Computed values

the relaxation of a second structure type (r²SCAN+rVV10) run on NaAlO2 [Pna21] finished: theoretical change of the functional's gap to the α-NaFeO2-type form = 1.32 eV, change of volume to the α-NaFeO2-type form = -23.4 %